DFT results

Task: estimate the PBEsol result for In5Ga3Te8 (space group C2).
Answer: shortest distance from In to its first shell of neighbours 2.808 Å and longest distance from In to its first shell of neighbours 3.217 Å

Q: What does PBEsol give for Ag$_2$In$_4$LiNaS$_8$ (space group C2)?
A: The shortest distance from In to its first shell of neighbours is 2.449 Å and the longest distance from In to its first shell of neighbours is 2.493 Å.

Task: estimate the PBEsol result for In$_2$O$_3$ (space group C2/m).
Answer: shortest distance from In to its first shell of neighbours 2.063 Å and longest distance from In to its first shell of neighbours 2.306 Å

Task: estimate the PBE result for Hf$_2$In$_2$O$_7$ (space group C2/m).
Answer: shortest distance from In to its first shell of neighbours 2.132 Å and longest distance from In to its first shell of neighbours 2.303 Å

Task: estimate the r2SCAN+D3(BJ) result for yellow I$_3$In.
Answer: shortest distance from In to its first shell of neighbours 2.670 Å and longest distance from In to its first shell of neighbours 2.863 Å

Q: What does PBEsol give for InGaP2 (space group Cm)?
A: The shortest distance from In to its first shell of neighbours is 2.507 Å and the longest distance from In to its first shell of neighbours is 2.566 Å.

Q: What does PBEsol give for GaInSe$_4$Tl$_2$ (space group P2/m)?
A: The shortest distance from In to its first shell of neighbours is 2.747 Å and the longest distance from In to its first shell of neighbours is 2.757 Å.

Task: estimate the PBE result for In4NPAs2 (space group Pm).
Answer: shortest distance from In to its first shell of neighbours 2.209 Å and longest distance from In to its first shell of neighbours 2.647 Å

Task: estimate the PBEsol result for InN$_5$Sc$_4$ (space group C2/m).
Answer: shortest distance from In to its first shell of neighbours 2.312 Å and longest distance from In to its first shell of neighbours 2.316 Å

Q: What does PBEsol give for NaInI2O6 (space group Pc)?
A: The shortest distance from In to its first shell of neighbours is 1.938 Å and the longest distance from In to its first shell of neighbours is 2.187 Å.

Task: estimate the PBE result for Ga$_5$InP$_6$ (space group Cm).
Answer: shortest distance from In to its first shell of neighbours 2.514 Å and longest distance from In to its first shell of neighbours 2.547 Å

Task: estimate the PBEsol result for In3Ga5N8 (space group Pm).
Answer: shortest distance from In to its first shell of neighbours 2.109 Å and longest distance from In to its first shell of neighbours 2.169 Å

Q: What does PBEsol give for ordered InGa₀.₅Al₀.₅O₃ (space group No. 8)?
A: The shortest distance from In to its first shell of neighbours is 2.014 Å and the longest distance from In to its first shell of neighbours is 2.539 Å.

Q: What does PBE give for BGaInSb$_3$ (space group Cm)?
A: The shortest distance from In to its first shell of neighbours is 2.773 Å and the longest distance from In to its first shell of neighbours is 2.864 Å.

Task: estimate the PBE result for In3Ga4AlAs8 (space group Pm).
Answer: shortest distance from In to its first shell of neighbours 2.623 Å and longest distance from In to its first shell of neighbours 2.670 Å

Task: estimate the PBEsol result for In$_5$Sn (space group C2/m).
Answer: shortest distance from In to its first shell of neighbours 3.258 Å and longest distance from In to its first shell of neighbours 3.438 Å

Task: estimate the PBE result for Al$_5$InP$_6$ (space group Cm).
Answer: shortest distance from In to its first shell of neighbours 2.519 Å and longest distance from In to its first shell of neighbours 2.553 Å

Task: estimate the PBE result for AuIn$_3$Sn (space group Cm).
Answer: shortest distance from In to its first shell of neighbours 2.842 Å and longest distance from In to its first shell of neighbours 3.232 Å

Task: estimate the PBEsol result for As$_3$Ga$_2$In$_2$Sb (space group Cm).
Answer: shortest distance from In to its first shell of neighbours 2.614 Å and longest distance from In to its first shell of neighbours 2.790 Å

Q: What does r2SCAN give for In$_6$Se$_7$ (space group P2$_1$/m)?
A: The shortest distance from In to its first shell of neighbours is 2.655 Å and the longest distance from In to its first shell of neighbours is 3.204 Å.

Task: estimate the PBEsol result for YIn2Cu3O6 (space group C2/m).
Answer: shortest distance from In to its first shell of neighbours 2.191 Å and longest distance from In to its first shell of neighbours 2.194 Å

Task: estimate the PBE result for AuInO$_3$ (space group C2/c) ((010) in-plane biaxial strain of -3%, no out-of-plane cell relaxation).
Answer: shortest distance from In to its first shell of neighbours 2.157 Å and longest distance from In to its first shell of neighbours 2.330 Å

Task: estimate the r2SCAN result for Ga$_3$In$_5$P$_3$Sb$_5$ (space group Pm).
Answer: shortest distance from In to its first shell of neighbours 2.574 Å and longest distance from In to its first shell of neighbours 2.842 Å

Task: estimate the PBE result for Al$_2$GaInN$_4$ (space group Pm).
Answer: shortest distance from In to its first shell of neighbours 2.106 Å and longest distance from In to its first shell of neighbours 2.171 Å